Simulation summary

Hg3BeS4 [I-42m]
functional: r²SCAN+rVV10
formation energy: -0.44 eV/atom

orthorhombic CaZr3O [Cmcm, #63]
functional: r2SCAN
formation energy: -0.96 eV/atom

cubic Cd6SiTe8 [F-43m, #216]
functional: r²SCAN+rVV10
formation energy: -0.36 eV/atom

rhombohedral Cs3Ir2O8 [R-3m, #166]
functional: r2SCAN
formation energy: -1.08 eV/atom

foordite SnNb2O6
functional: HSEsol
formation energy: -2.50 eV/atom

triclinic Ag3Cu3P2S8 [P1, #1]
functional: HSE06
formation energy: -0.34 eV/atom

triclinic La4MgTi3O12 [P-1, #2]
functional: HSE06
formation energy: -3.40 eV/atom

orthorhombic SmPdSn [Pnma, #62]
functional: r2SCAN
formation energy: -0.99 eV/atom

cubic Zr3In2N [P4132, #213]
functional: r2SCAN
formation energy: -0.86 eV/atom

monoclinic ZrNF [P21/m, #11]
functional: optB86b-vdW
formation energy: -2.70 eV/atom

orthorhombic BaAl4Se7 [Pmn21, #31]
functional: r2SCAN
formation energy: -1.30 eV/atom

orthorhombic Dy4AsTe3 [Cmmm, #65]
functional: r²SCAN+rVV10
formation energy: -1.67 eV/atom

cubic ordered Hg0.25Zn0.75Se [P-43m, #215]
functional: LDA
formation energy: -0.53 eV/atom

cubic ScCu4Sn [F-43m, #216]
functional: PBEsol
formation energy: -0.23 eV/atom

monoclinic Na12Cd7In [Cm, #8]
functional: r²SCAN+rVV10
formation energy: -0.05 eV/atom

Ga3AlN4 [Pm]
functional: r2SCAN
formation energy: -0.89 eV/atom

orthorhombic NbV3O8 [Cmmm, #65]
functional: r²SCAN+U
formation energy: -2.63 eV/atom

Cu3SbTe4 [I-42m]
functional: r²SCAN+rVV10
formation energy: -0.06 eV/atom

monoclinic PrMg3Ru [P21/m, #11], non-spin-polarized
functional: r2SCAN
formation energy: -0.10 eV/atom

ZrSnO4 [P2/c]
functional: r2SCAN
formation energy: -2.77 eV/atom

monoclinic Y5Si4 [P21/c, #14]
functional: r2SCAN
formation energy: -0.84 eV/atom

rhombohedral HfSn15S32 [R-3m, #166]
functional: r²SCANh
formation energy: -0.56 eV/atom

orthorhombic Cs12FeIr3F28 [Immm, #71]
functional: r2SCAN
formation energy: -2.58 eV/atom

Sc8Co2Ru [C2/m]
functional: r²SCAN+rVV10
formation energy: -0.20 eV/atom